[LDA] tetragonal Se2 Ta3 (space group I4/mmm): density of states within about 0.2 eV of the Fermi energy = 0.483 states/eV per atom
[HSE06] Li3TaSSe3 (space group R3m): calculated electronic band gap = 3.63 eV
[BEEF-vdW] tetragonal Cu1 Hf1 Rh1 Si2 (space group I-4m2): calculated electronic band gap = 0.00 eV
[PBEsol] tetragonal S1 Se2 Te1 Zn4 (space group I-42m): B0 = 64 GPa
[WC] cubic O4 Sr1 Zn3 (space group Pm-3m): density of states within about 0.2 eV of the Fermi energy = 0.186 states/eV per atom
[r2SCAN] trigonal Ga1 In2 Te3 (space group P-3m1), biaxially strained by +2% in the (0001) plane: density of states within about 0.2 eV of the Fermi energy = 0.390 states/eV per atom, Drude plasma energy ħω_p averaged over directions = 4.902 eV, unscreened plasma energy in the basal plane = 4.913 eV, ħω_p,c = 4.880 eV, direction-averaged resistivity scaling figure of merit (ρ0λ) = 17.57 10⁻¹⁶ Ω m², product of resistivity and electron mean free path in the ab plane = 17.17 10⁻¹⁶ Ω m²
[r2SCAN+D3(BJ)] trigonal Ga1 In1 Se2 (space group P3m1), external pressure of 1.5 GPa (remark: without LO-TO splitting): highest Γ-point phonon frequency = 277 cm^-1
[PET-OMat-S (machine-learned potential)] tetragonal Ag1 Al6 Ba1 (space group P4/mmm): elastic stiffness c44 = 25.94 GPa, VRH Poisson's ratio = 0.300, longitudinal sound velocity vl (polycrystalline) = 4.839 km s⁻¹, vt (polycrystal) = 2.588 km s⁻¹, elastic Debye temperature θD = 307.4 K
[PET-OMAD-S (machine-learned potential)] rhombohedral P2 Sc1 Y1 (space group R-3m): heat of formation = -1.60 eV per atom
[PBEsol] monoclinic Cd1 Ga1 Li1 Te3 (space group Cm) (remark: without LO-TO splitting): highest Γ-point phonon frequency = 363 cm^-1
[PBEsol] tetragonal Hg3 Mg4 O7 (space group I4/mmm): density of states within about 0.4 eV of the Fermi energy = 0.081 states/eV per atom, shear modulus (VRH average) = 28.93 GPa, Young's modulus (Voigt–Reuss–Hill average) = 80.35 GPa, elastic stiffness c11 = 240.0 GPa, elastic stiffness c12 = 115.5 GPa, elastic stiffness c13 = 76.28 GPa
[vdW-DF-cx] tetragonal Cu2 Li1 P1 Se4 (space group I-42m) (remark: without LO-TO splitting): highest Γ-point phonon frequency = 366 cm^-1
[r2SCAN] Au2Ge2BiSb (space group Pm): density of states within about 0.4 eV of the Fermi energy = 0.448 states/eV per atom, maximum zone-centre vibrational frequency of the computational cell = 150.2 cm^-1, AuGeBi–AuGeSb mixing energy (P3m1 endmembers as reference) = 4.898 meV per atom
[r2SCAN] Ti5VNiPd (space group Pmm2), +4.5% biaxial strain in the (100) plane: volume per atom = 15.8 Å³/atom
[SCAN] orthorhombic Ga1 Sc1 Si1 Zn1 (space group Pmmm), constrained to the ScZnGaAl lattice: density of states within about 0.2 eV of the Fermi energy = 0.421 states/eV per atom
[HSE06] tetragonal Bi1 Ca1 Li1 (space group I4/mmm), constrained to the CaMgBi lattice (remark: without LO-TO splitting): highest Γ-point phonon frequency = 282 cm^-1
[BEEF-vdW] rhombohedral As2 Ga5 N2 Sb1 (space group R3m), biaxially strained by +2% in the (0001) plane: volume per atom = 20.9 Å³/atom
[HSE06] trigonal Al3 N1 P1 Sb1 (space group P3m1): lowest zone-center optical phonon frequency (negative if imaginary) = 32.61 cm^-1
[HSE06] hexagonal Pt1 Sb2 Zr6 (space group P-62m): lowest zone-center optical phonon frequency (negative if imaginary) = 100.0 cm^-1
[r2SCAN] cubic In1 Mn2 Rh1 (space group F-43m), constrained to the Mn2CoIn lattice: density of states within about 0.2 eV of the Fermi energy = 0.243 states/eV per atom, ⟨vF⟩ = 7.291 10⁵ m/s, spin polarization around the Fermi energy = 60.66 %, maximum local spin moment = 3.964 Bohr magnetons
[PBEsol] monoclinic Al1 Ga2 In1 N6 Sc2 (space group Pm): vt (polycrystal) = 4.471 km s⁻¹, elastic Debye temperature θD = 678.8 K
[PET-OMAD-S (machine-learned potential)] triclinic S8 Ti3 Zr1 (space group P1): heat of formation = -1.33 eV per atom
[HISS] orthorhombic Au1 Li1 Nb1 (space group Cmme), external pressure of 9 GPa: volume per atom = 14.9 Å³/atom
[WC] tetragonal Al1 Na1 O4 Si1 (space group I-4): calculated electronic band gap = 4.92 eV